Calculated properties

Cs2Rb2HgSb2 (R-3m), +2% biaxial strain in the (0001) plane
functional: PET-MAD-S 1.6 (machine-learned potential)
strain energy per atom: 2.664 meV atom⁻¹
mean in-plane normal stress in the tension-positive convention: 0.391 GPa

AgC2N3 (Pnma), +1.5% (001) biaxial strain
functional: SevenNet-l3i5 (machine-learned potential)
remark: doubtful: it relaxed to a cell whose proportions differ from the given one's by over 8%
strain energy per atom: 0.406 meV atom⁻¹
mean in-plane normal stress in the tension-positive convention: 0.220 GPa